Calculated properties

SnTe (space group Pnma, orthorhombic) / r²SCAN+rVV10 / unit cell dimension a 12.24 Å / unit-cell parameter b 4.420 Å / lattice parameter c 4.772 Å / theoretical density 6.338 g/cc / mean NN distance 2.947 Å / average interlayer spacing 6.120 Å; vs expt.: SnTe (Fm-3m): density 6.5 g/cm³
ZrTaSi (space group P4/nmm, tetragonal), neutral point defect B_i, supercell of 24 atoms / optPBE-vdW / electronic DOS in a window of about ±0.4 eV centered on the Fermi energy 0.438 states/eV per atom
MAX-phase Ti2GaN, point defect Bi_Ga, 1 in every 8 substituted / r²SCAN+SOC / electronic DOS in a window of about ±0.4 eV centered on the Fermi energy 0.452 states/eV per atom
Cs4BeP2 (space group R-3m), (11-20) surface, 9.0 Å film / r²SCAN+SOC / calculated direct band gap 0.823 eV
ScOBr (space group Pmmn, orthorhombic), isolated sheet, 3-layer slab / rVV10 / calculated direct band gap 3.270 eV
Ti2Ru3Ga(10-10) slab (space group P-3m1, trigonal), 7.4 Å thick / PBEsol / surface energy γ 2.84 J/m2
Ca2Ir5B4 (space group Fmmm, orthorhombic), point defect Ni_Ir (site 3 of 3), 1 in every 15 substituted / r²SCAN / unit cell dimension a 5.460 Å / unit-cell parameter b 9.847 Å / lattice parameter c 11.21 Å / mean dopant–neighbour distance over the 4 closest atoms 2.108 Å / volume change per atom -0.936 %
V4O3F5 (space group Imm2, orthorhombic), point defect Ti_V (next to 3 F and 3 O), 1 in every 12 substituted / r²SCAN / substitution energy -1.42 eV
Rh3NiAl4 (space group P4/mmm, tetragonal), point defect Ir_Rh (14-fold site), 1 in every 12 substituted / r²SCAN+rVV10 / electronic DOS in a window of about ±0.4 eV centered on the Fermi energy 0.337 states/eV per atom
FeAs, (001)-cut slab, approximately 9 Å thick, with Sb on the outermost As sites / HISS / net magnetic moment μ 1.16 μ_B/atom
Sr2CaRuO6 (space group P21/c, monoclinic), point defect Bi_Ru, 1 in every 4 substituted / r²SCAN / substitution energy 1.16 eV
Ba5Mg4In4(101) slab (space group C2/m, monoclinic), 14.1 Å thick / HSE06 / E_vac − EF 2.49 eV
In4GaTe3Se2 (space group R3m), (010) surface, 6.3 Å film / PBEsol / E_vac − EF 4.36 eV
VFeGa (space group I4mm), (110) surface, 10.0 Å film / MACE-MPA-0 (machine-learned potential) / surface energy γ 1.83 J/m2
Mg6FeO8 (space group Fm-3m, cubic) / LDA / electronic DOS in a window of about ±0.4 eV centered on the Fermi energy 0.268 states/eV per atom / spin polarization near the Fermi level -99.92 % / largest on-site spin moment 1.735 Bohr magnetons
Ca2Al3Si4 (space group P21), neutral Si interstitial, 36-atom cell, from the pure elements / HSE06 (remark: doubtful: it includes the strain energy of another functional's geometry) / ΔEf 2.49 eV
LaO2 (space group Amm2, orthorhombic) / r²SCAN / average volume per atom 15.5 A^3/atom
MnCu3Al6(11-20) slab (space group P3m1, trigonal), 6.1 Å thick / HSE06 (remark: doubtful) / electronic DOS in a window of about ±0.2 eV centered on the Fermi energy 0.259 states/eV per atom / spin polarization near the Fermi level -34.87 %
PbMnBr4 (space group P2/m, monoclinic) / LDA / net magnetic moment μ 0.83 μ_B/atom
ordered TiRhAs0.25P0.75 (space group P-43m, cubic) / PBEsol / S-wave velocity of the polycrystalline material 3.051 km s⁻¹ / Debye temperature from elastic constants 408.2 K / mh* (harmonic average over directions) 0.599 m0
AgCuAl (space group I4mm, tetragonal) / r²SCAN+D3(BJ) / calculated bandgap 0.00 eV
Ir5AuZn6 (space group Immm), neutral Ir vacancy (site 1 of 3), 24-atom cell / EV93 / electronic DOS in a window of about ±0.4 eV centered on the Fermi energy 0.544 states/eV per atom
Cd2ZnSe3(110) slab (space group Cmc21, orthorhombic), 12.3 Å thick / r²SCAN / IP 6.02 eV
Sc3CoAl3Sn2 (space group P31m), neutral Al vacancy, 27-atom cell, from the pure elements / PBEsol / ΔEf 2.02 eV
Mg4Pd3Au (space group R-3m), (11-20) surface, 9.0 Å film / r²SCAN / surface energy γ 1.11 J/m2
A15 Ta3Au, point defect Zr_Ta, 1 in every 24 substituted / PBEsol (remark: doubtful: the average over energy may be far from the value at the Fermi level itself, and can even change the other way) / electronic DOS in a window of about ±0.4 eV centered on the Fermi energy 1.089 states/eV per atom
Ta6Nb(100) slab (space group C2/m, monoclinic), 5.1 Å thick / HSE06 / calculated bandgap 0.00 eV
Ca2CuZn4Ge3 (space group C222, orthorhombic), point defect As_Ge (4-fold site), 1 in every 9 substituted / LDA / electronic DOS in a window of about ±0.4 eV centered on the Fermi energy 0.260 states/eV per atom
BeLa3CrS7 (space group P63, hexagonal), neutral point defect O_i, supercell of 24 atoms / DD-r²SCANH (remark: not the ground state) / calculated width of the largest electronic gap close to EF 2.145 eV / calculated gap between the highest occupied and lowest unoccupied levels 2.145 eV / net μ_spin per cell 6 Bohr magnetons / largest on-site spin moment 3.060 Bohr magnetons
YMn2Al2C (space group P4/mmm), neutral Al vacancy, 24-atom cell, from the pure elements / LDA (remark: doubtful: it includes the strain energy of another functional's geometry) / ΔEf 2.78 eV
ZrSnTe4 (space group Imma, orthorhombic) / r²SCAN+SOC / electronic DOS in a window of about ±0.4 eV centered on the Fermi energy 0.408 states/eV per atom
BaLaAl2O6 (space group Fm-3m, cubic), point defect K_La, 1 in every 4 substituted / PBEsol (remark: doubtful: the average over energy may be far from the value at the Fermi level itself, and can even change the other way) / electronic DOS in a window of about ±0.4 eV centered on the Fermi energy 0.689 states/eV per atom